compound	space group	method	magnetization M [Bohr magnetons per atom]
rhombohedral Rb2Zr2S3	R-3m, no. 166	rev-vdW-DF2	0.00